P-6m2 NbN(10-10) on Fm-3m Li2S(110), fit 2 by r2SCAN+rVV10 (remark: this method failed a lab check: work of separation) → work of separation 0.630 J/m²